DFT results

the reaction (CH3)2NNH2* → N(CH3)2* + NH2* on Ru(0001) precovered with 4.9 C2H5 per nm², 1.02 nm² cell by rev-vdW-DF2 (remark: the layer has a lower arrangement that the search missed; the barrier may be too high, as the path starts above the reactants' lowest state; the search may have missed a lower arrangement of the layer) => N-N distance in the transition state (breaking bond) 1.95 Å, magnitude of the transition state's imaginary frequency (rigid slab) 326 cm-1, net Bader charge on the adsorbate in the transition state -0.17 e, zero-point correction to the forward barrier -0.07 eV